Simulation summary

crystal & symmetry & case & functional & remark & result \\
\hline
Sn2ZrF8 & C2/m, No. 12 & - & rev-vdW-DF2 & - & formation energy -3.01 eV/atom \\
La5Pt2Sn & Fmmm, No. 69 & neutral La vacancy (site 1 of 3), 32-atom supercell & r²SCAN & - & mean outward shift of the defect site's first shell of neighbours -0.057 Å; largest shift of a host atom 0.219 Å \\
TaMoS2Se2 & P2/m, No. 10 & two-dimensional (2D) nanosheet, 2 layers thick & HSE06+D3(BJ) & - & density of states within about 0.2 eV of the Fermi level 0.323 states/eV per atom \\
ZrTa3C4 & Pmmm & neutral Ta vacancy (site 1 of 2), 32-atom cell & HISS & doubtful & density of states within about 0.4 eV of the Fermi level 0.184 states/eV per atom \\
HfTaAg(1 1 0) surface & P4/nmm, No. 129 & slab thickness = 14.4 Å & r2SCAN+D3(BJ) & - & calculated band gap 0.00 eV \\
trirutile NiTa2O6 & - & - & rMS-RPBEl & - & calculated widest gap near the Fermi level 2.045 eV; calculated gap between filled and empty levels 2.045 eV \\
TaC & I4/mmm & neutral N interstitial, under -1.6% of biaxial strain in the (001) plane, 32-atom cell & PBEsol & - & density of states within about 0.4 eV of the Fermi level 0.280 states/eV per atom \\
cubic double perovskite Sr2AlTaO6 & - & Ta-site Zn, substitution level 1/4 & r²SCAN & doubtful & net spin moment of the cell 3 μB \\
MgY2Ag & - & slab cut parallel to the (110) plane, ~10 Å thick, outermost Ag replaced by Au & rev-vdW-DF2 & - & work function 3.74 eV \\
Ti3NbC2N2 & R3m, No. 160 & C-site P (next to 6 Ti), substitution level 1/8 & PBEsol & - & density of states within about 0.4 eV of the Fermi level 0.363 states/eV per atom \\
RuIrO4 & I41md, No. 109 & - & PBEsol & - & formation energy -1.01 eV/atom \\
ZrMo2VS8 & Pmm2, No. 25 & - & r2SCAN+rVV10+SOC & - & density of states within about 0.4 eV of the Fermi level 0.492 states/eV per atom \\
HfFe4Ge6(0 0 1) surface & I-42m, No. 121 & slab thickness = 4.3 Å & HSE06 & - & largest spin moment on one atom 2.996 μB \\
HoB12 & Fm-3m, No. 225 & - & LDA+U+SOC & - & density of states within about 0.4 eV of the Fermi level 0.082 states/eV per atom; largest spin moment on one atom 3.783 μB; largest orbital moment on one atom, in size 3.661 μB \\
Ca2LaZn3 & P4/mmm & (101) surface, 10.3 Å film & r²SCAN & - & work function 3.03 eV \\
Cd2ZnSe3(11-20) surface & P3m1, No. 156 & slab thickness = 8.4 Å & PBEsol & - & electron affinity 4.23 eV \\
As2Te3 & - & two-dimensional (2D) nanosheet & PBEsol & - & electron affinity 4.25 eV \\
In4Cu4BiSb3 & P-43m, No. 215 & - & BEEF-vdW & doubtful: it includes the strain energy of another functional's geometry & formation energy 0.09 eV/atom \\
Ga2SnBi2 & I4/mmm & Ag substituting for Bi, 1 in 10 & r²SCAN & - & density of states within about 0.4 eV of the Fermi level 0.470 states/eV per atom \\
Ni3GaTe2 & - & two-dimensional (2D) nanosheet & HSE06 & - & density of states within about 0.4 eV of the Fermi level 0.406 states/eV per atom \\
wurtz-stannite Ag2CdSiS4 & - & - & OFR2 & - & onset of strong absorption (10 per μm) 2.991 eV; reflectance at 589 nm 22.33 %; refractive index at 589 nm 2.782; extinction coefficient at 589 nm 0.151; refractive index at 193 nm 2.164; extinction coefficient at 193 nm 1.653 \\
Y6GaAs2(10-10) surface & P-62m, No. 189 & slab thickness = 13.6 Å & HISS & - & density of states within about 0.2 eV of the Fermi level 0.600 states/eV per atom \\
MgV2O2F6 & C2 & neutral F interstitial, 33-atom cell & HSE06 & - & calculated gap between filled and empty levels 0.851 eV; net spin moment of the cell 5 μB; largest spin moment on one atom 0.859 μB \\
Ti3Pd3Ge2Si & P-62m & (10-10) surface, 17.0 Å film & AM05 & doubtful: it includes the strain energy of another functional's geometry & surface energy 2.25 J/m2 \\
Cs2RbAlCl6 & Fm-3m, No. 225 & - & HSE06 & - & lattice constant a 10.92 Å \\
Co5Pd(1 1 0) surface & P4/mmm, No. 123 & slab thickness = 3.6 Å & r²SCAN & - & density of states within about 0.2 eV of the Fermi level 0.868 states/eV per atom; spin polarisation near the Fermi level -71.68 %; largest spin moment on one atom 2.023 μB \\
AlNbO4 & C2/c, No. 15 & - & SevenNet-0 (machine-learned potential) & - & volume 9.8 Å³/atom \\
Mo5Ir4Rh & P4/mmm, No. 123 & Mo-site W (site 2 of 3), 4% W doping & r2SCAN+SOC & - & density of states within about 0.4 eV of the Fermi level 0.560 states/eV per atom \\
NaAg2Cl3 & I4/mmm, No. 139 & Cl-site Se (next to 5 Ag and 1 Na), substitution level 1/15 & r²SCAN & - & substitution energy 1.80 eV \\
1T-VSe2 & - & vanadium-site Pb, 11.1% Pb doping & HSE03 & - & net spin moment of the cell 9.733 μB; largest spin moment on one atom 1.992 μB \\
Rh2Pt3 & I4/mmm, No. 139 & - & PBEsol & - & density of states within about 0.2 eV of the Fermi level 1.753 states/eV per atom; shear modulus (Hill average) 114.8 GPa; Young's modulus (Hill average) 304.4 GPa; elastic constant C11 455.2 GPa; elastic constant C12 187.9 GPa; elastic constant C13 233.8 GPa \\
Ba2Ca7 & P-31m & (0001) surface, 9.7 Å film & PBEsol & - & surface energy 0.50 J/m2 \\